DFT results

At the rev-vdW-DF2 level, MoO2Cl2 on the clean WC(0001) surface, W-terminated (intact molecule, surface coverage 1.14 nm^-2) (remark: partly dissociated, with a bond stretched by over 18%; at best metastable, as a reacted form is lower in r2SCAN+rVV10) shows a d_min(Mo_ads-W_surf) of 2.71 Å.